DFT results

Compound	Space group	System	Method	Remark	Result
S3 Sc5 Se1 Si1	Cm	-3.6% biaxial strain in the (010) plane, other dimensions held	r²SCAN	doubtful	energy relative to the unstrained structure 42.13 meV/atom
La1 Pd1 Si2	Cmcm	+2.25% biaxial strain in the (001) plane	HSE06	-	mean atomic volume 20.0 Å³ per atom